ZnPtF6 (zinc platinum fluoride) [R-3] (lattice parameters set to NiPtF6 values) was studied in r2SCAN+rVV10, where its computed smallest direct gap equals 2.585 eV.

A two-dimensional crystal of BiSnSbTe4 (isotropic in-plane strain of -3%) was studied in PBE, where its electron effective mass equals 0.11 m_e.

A two-dimensional crystal of CeTe3 (cerium telluride) (isotropic in-plane strain of -2%) was studied in LDA, where its largest spin moment on one atom equals 0.665 μB, its energy relative to the unstrained cell equals 13.75 meV/atom and its mean in-plane stress, positive in tension equals -4.792 N/m.

YbZrWO6 (ytterbium zirconium tungsten oxide) [P4mm] (lattice parameters set to YbTiWO6 values) was studied in PBEsol, where its mean distance to the nearest neighbour equals 1.957 Å and its mean distance from the Zr site to its 6 nearest neighbours equals 2.019 Å.